Within PBEsol, cadmium lead bromide (CdPbBr6) (R-3) is found to have a K_0 of 20 GPa.
WTiGe2Si2 (F222) was studied in HSE06, where its V/N equals 14.5 Å^3/atom.
K4SeSO6 (P3m1) (-2% (0001) biaxial strain) was studied in r2SCAN (remark: without LO-TO splitting), where its ω_max(Γ) equals 972 1/cm.
Zr3S4Te2 (P-3m1) was studied in r2SCAN+rVV10, where its density of states N(E) averaged over approximately E_F ± 0.2 eV equals 0.208 states/eV per atom.
Within rVV10, PtTi2S2Se4 (P3m1) is found to have a K_0 of 42 GPa.
Within r2SCAN+SOC, the W-Nb-Mo compound WNb2Mo3 (P4/mmm) is found to have a V/N of 16.4 Å^3/atom.
Within r2SCAN, CaAgAs (F-43m) (remark: doubtful: the gap is so narrow that the bands may be crossed or inverted) is found to have a calculated minimum direct band gap of 0.065 eV.
Within PBEsol, the Mg-In compound MgIn2 (Cmmm) is found to have a K_0 of 45 GPa.